- BaAgScTe₂Se (Cmcm), Te vacancy defect, under the most favorable growth conditions for the defect: r²SCAN+rVV10 with HSE06 band edges (remark: further charges may be stable; By its imaginary polar vibration the perfect crystal would distort at 0 K, and these numbers are for the undistorted form) formation energy (charge +2, Fermi level at VBM) 1.28 eV, formation energy (charge +1, Fermi level at VBM) 1.79 eV, formation energy (charge 0, Fermi level at VBM) 2.34 eV
- In3AsSe6 (P-1), Se on As's site: HSE06 hybrid DFT transition level ε(0/+1) measured from the VBM 0.68 eV, transition level ε(0/+1) measured down from the CBM 0.73 eV, transition level ε(-1/0) measured from the VBM 0.90 eV, transition level ε(-1/0) measured down from the CBM 0.51 eV
- Mn2TaTe3 (P21/m): r²SCAN+rVV10 energy per unit area required to peel a layer from the bulk 21.2 meV/Å², energy of exfoliation 78 meV/atom, N(EF) of the monolayer 0.21 per eV per atom, monolayer band overlap 0.05 eV, single-layer work function Φ 4.38 eV
- Ti2B3 (Cmcm), (010) surface, ending in Ti over B: r2SCAN meta-GGA outward relaxation of surface Ti atoms relative to the slab center -0.07 Å